Simulation summary

- Ti4Mo2Al3 [C2/m]: DFT-r2SCAN D(E_F) 0.82 per eV per atom
- rhombohedral CeCs2O12W3 [R-3m, #166]: DFT-r2SCAN W-site V_zz -25.3 ×10²¹ V/m², (V_xx − V_yy)/V_zz at the W site 0.37
- rhombohedral InNaO2 [R-3m, #166]: DFT-r2SCAN modulus of rigidity (G) 63.6 GPa, Young's modulus (Y) 159 GPa, negative ratio of transverse to axial strain 0.25, D_calc 5.70 g cm⁻³, bulk modulus (K) 102 GPa, universal anisotropy index A^U 0.43
- tetragonal ClLi2RbSe [I4mm, #107]: r2SCAN+rVV10 minimum Li–Se interatomic distance 2.45 Å, minimum Li–Cl interatomic distance 2.52 Å, minimum Rb–Se interatomic distance 3.53 Å